- α-Al2O3 (R-3c), interstitial Ta, charge -1, spin 1, about C1 symmetry, nucleus: O with 3 Al at 1.86 to 1.94 Å and 1 Ta at 2.14 Å, 2.14 Å from the atom with the most spin: HSE06 hybrid DFT (remark: this charge is never the stable one; the ground state is unsure) atomic p spin population ρ$_{p}$ (PAW sphere) 0.036 electrons